{"formula": "cubic yttria", "case": "vacant O site (Va_{O}), charge +1, spin 1/2, about C1 symmetry, nucleus: Y with 5 O at 2.16 to 2.29 Å, 3.71 Å from the atom with the most spin", "xc": "PBEsol on HSE06 geometries", "remark": "hardly checked against measurements for such a metal; the orbital term is left out, and may be large; the isotropic part lacks core polarization", "isotropic ⁸⁹Y hyperfine coupling a [MHz]": -25.0, "axial ⁸⁹Y hyperfine coupling b (A∥ = a + 2b) [MHz]": -4.08}